MACE-MPA-0 (machine-learned potential) gives wurtzite Si0.5Ge0.5 (ε_biax = +3.6% in the (0001) plane) a lowest ω_opt(Γ) (< 0 if imaginary) of 91.01 cm^-1.
GGA-PBE predicts that CdMgSiGeO6 (space group R3, #146) has an electron effective mass of 0.31 m_e.
GGA-PBEsol predicts that VTaO5 (space group P2/m, #10) (at a pressure of 5 GPa) has a calculated minimum vertical band gap of 0.984 eV.
GGA-PBEsol gives FeNi2O4 (space group Fd-3m) (remark: doubtful) a density of states N(E) averaged over approximately E_F ± 0.4 eV of 0.820 states/eV per atom.
GGA-PBEsol gives Hg2SnCdS4 (space group Pmmm, #47) a density of states N(E) averaged over approximately E_F ± 0.2 eV of 0.181 states/eV per atom.
DFT-LDA predicts that Ge5C3 (space group P3m1, #156) (at a pressure of 8 GPa) has an atomic volume of 13.8 A^3/atom.
r²SCAN gives Na6SbBi (space group P-6m2) (+2% uniaxial strain along [0001]) a calculated minimum vertical band gap of 0.516 eV.
HSE predicts that a two-dimensional (2D) nanosheet of TiHf2S5Se has an ionisation energy of 6.44 eV.
SevenNet-0 (machine-learned potential) gives TiHfSrBaO6 (space group Pmmm, #47) a bulk modulus B_0 of 165 GPa.
PET-MAD-S 1.6 (machine-learned potential) predicts that NiPdSi2 (space group Pmn21, #31) ((100) in-plane biaxial strain of -3%, no out-of-plane cell relaxation) has a strain energy E_s of 29.80 meV atom⁻¹ and a half-trace of the in-plane stress tensor (compression negative) of -12.53 GPa.
r²SCAN predicts that Si3Ge2Sn (space group Imm2, #44) (ε_biax = +2.4% in the (001) plane) has an atomic volume of 23.8 A^3/atom.
PBE+U gives Ni2S3O9 (space group P63/m, #176) an a-axis length of 7.843 Å and a cell length c of 7.528 Å.